First-principles data

hybrid DFT (HSE06) gives GaSnPo (R-3m) a calculated band gap with spin-orbit coupling of 0.17 eV.

hybrid DFT (HSE06) predicts that Ir3Ge2P2 (P21/c) has a calculated band gap with spin-orbit coupling of 0.00 eV.

DFT (r2SCAN) predicts that NbIr4Al5 (#123) has a calculated band gap with spin-orbit coupling of 0.00 eV.

DFT (r2SCAN) gives Hf7Bi (#139) a calculated band gap with spin-orbit coupling of 0.00 eV.

DFT (r2SCAN) gives ZrCo2Sn2 (#59) a calculated band gap with spin-orbit coupling of 0.00 eV.

hybrid DFT (HSE06) predicts that NaAgTe2Se4 (I-42m) has a calculated band gap with spin-orbit coupling of 0.00 eV.

DFT (r2SCAN) predicts that La2CuAu (#26) has a calculated band gap with spin-orbit coupling of 0.00 eV.

DFT (r2SCAN) predicts that GaSnS2 (#140) has a calculated band gap with spin-orbit coupling of 0.00 eV.